{"formula": "Al(CH3)3 adsorbed on the bare Ti(0001) surface", "case": "undissociated, 0.84 molecules/nm²", "xc": "r²SCAN+rVV10", "remark": "the slab's magnetism is unchecked; the slab's magnetism is probably much exaggerated; at best metastable, as a reacted form is lower in r2SCAN+rVV10", "adsorbate-induced work-function shift, Δφ [eV]": -0.15, "magnitude of the net Hirshfeld spin moment on the adsorbate [μB]": 0.30}
{"formula": "chlorine adatom on a clean aluminum (111) surface", "case": "θ = 0.91 nm⁻²", "xc": "r²SCAN+rVV10", "adsorbate-induced work-function shift, Δφ [eV]": 0.46, "magnitude of the net Hirshfeld spin moment on the adsorbate [μB]": 0.00}